chlorinated α-Al2O3(0001), with 5.1 terminal Cl and 5.1 bridging OH per nm², surface Al atom (bonded to 3 O, and to N of the adsorbate; 2.2 Å below the adsorbate-free surface's top heavy atom) beside the adsorbed product of the step O-H* + SiH(NMe2)3 → O-SiH(NMe2)2* + HNMe2, coverage 0.73 per nm² | PBEsol ΔSCF on r2SCAN+rVV10 geometries (remark: its lab check passed, but had no case like this; its calibration, in a metal, may not carry over; the product may have lower forms) | core-level Al 2p3/2 binding energy (from the vacuum level of the adsorbate-free surface, calibrated to one measured line) 80.95 eV
bare AlN(10-10), surface Al atom (bonded to 3 N, and to N of the adsorbate; 0.1 Å above the adsorbate-free surface's top heavy atom) beside reacted HfCp(NMe2)3 (split into C9H17HfN2 (on Al and N) and C2H6N (on Al)), coverage 0.59 per nm² | r2SCAN ΔSCF on r2SCAN+rVV10 geometries (remark: its lab check passed, but had no case like this; its calibration, in a metal, may not carry over; other products may be lower) | core-level Al 2p3/2 binding energy (from the vacuum level of the adsorbate-free surface, calibrated to one measured line) 77.25 eV